Simulation summary

Calculations on Zr2O in P-3m1 with DFT (LDA) yield a density of states within about 0.2 eV of the Fermi level of 0.330 states/eV per atom and a mean Fermi velocity of 4.684 10⁵ m/s.